Calculated properties

| Formula | Space group | Method | Result | expt. |
|---|---|---|---|---|
| In4Sn2Bi | R-3m | r2SCAN | theoretical band gap 0.00 eV | - |
| AsP₃ | Cm, no. 8 | r2SCAN+rVV10 | theoretical band gap 0.10 eV | - |
| CoGa₃Ni₂ | P4/mmm, no. 123 | r2SCAN | m(Co) 0.93 μB; m(Ni) 0.12 μB | - |
| Pt₅RhY₂ | Pbam, no. 55 | r2SCAN | ε″ (interband, 0.5 eV) 30; ε″ (interband, 0.75 eV) 27; ε″ (interband, 1 eV) 20; ε″ (interband, 1.25 eV) 22; ε″ (interband, 1.5 eV) 26; ε″ (interband, 2 eV) 15 | - |
| PbInCrF6 | P-31c | HSE06 | theoretical minimum direct band gap 3.13 eV; theoretical band gap including spin-orbit coupling 2.80 eV | - |
| Au₃CuIn | Pmmn, no. 59 | r2SCAN | DOS at EF with SOC 0.34 per eV per atom | - |
| In₆MgPd₂ | C2/m, no. 12 | r2SCAN | intensity reflection coefficient at 450 nm 73 %; intensity reflection coefficient at 550 nm 74 %; intensity reflection coefficient at 633 nm 75 %; intensity reflection coefficient at 650 nm 75 % | - |
| FeRuSc | Imma, no. 74 | r2SCAN | intensity reflection coefficient at 450 nm 56 %; intensity reflection coefficient at 550 nm 60 %; intensity reflection coefficient at 633 nm 62 %; intensity reflection coefficient at 650 nm 63 % | - |
| AgNO3 | P21212 | r2SCAN | heat of formation -0.27 eV per atom | AgNO3 (Pbca): formation enthalpy -123.1 kJ/mol, or -0.2552 eV/atom (298 K) |
| Tl2Te3 | C2/c | r2SCAN+rVV10 shifted to the HSE06 gap | static refractive index n(0) 4.18; ε∞ 17.5; index of refraction n for 589 nm light 5.76; optical birefringence (λ → ∞) 0.618; 589 nm birefringence 1.459; direct-transition absorption onset at α = 1 × 10⁴ cm⁻¹ 1.12 eV | - |
| Mo₂O₈Zr | Pmn2₁, no. 31 | r2SCAN shifted to the HSE06 gap | static refractive index n(0) 1.92; ε∞ 3.67; index of refraction n for 589 nm light 1.97; optical birefringence (λ → ∞) 0.018; 589 nm birefringence 0.018; Abbe's number 24 | - |
| C2Cl6 | Pnma | r2SCAN+rVV10 | hole effective mass along the b axis 1.3 m_0; c-axis hole effective mass 7.4 m_0; hole eff. mass (a direction) 11 m_0 | - |
| CmNbO4 | P2/c | r2SCAN | occupation number n_6d per Cm atom 1.1; center of gravity of occupied Cm 6d states relative to the valence band edge Ev -3.60 eV; occupation number n_5f per Cm atom 7.1; center of gravity of occupied Cm 5f states relative to the valence band edge Ev -0.69 eV; Nb 4d orbital occupancy per atom 2.5; Nb 4d-band center vs. VBM (occupied states) -4.21 eV | - |
| YGaSn | I41md | r2SCAN | ħω_p 4.13 eV; root-mean-square Fermi velocity 6.16 ×10⁵ m/s; resistivity–mean free path product (ρλ) 18.8 ×10⁻¹⁶ Ω m²; smallest principal plasma frequency 3.94 eV; maximum plasma frequency 4.49 eV; ρλ along the most favorable axis 17.1 ×10⁻¹⁶ Ω m² | - |
| Y3Pd4Ge4 | Immm | r2SCAN | CIELAB lightness L* 71; color coordinate a* 4; yellowness (b*) 11; chroma C* 12 | - |
| Pt7SnGe2 | I4/mmm | r2SCAN | atomic volume 16.4 Å³/atom | - |